Simulation summary

Crystal	Space group	Theory	Lowest optical phonon frequency at Γ (imaginary shown as negative) [cm⁻¹]
Co$_{8}$In	I4/mmm	r²SCAN	116.9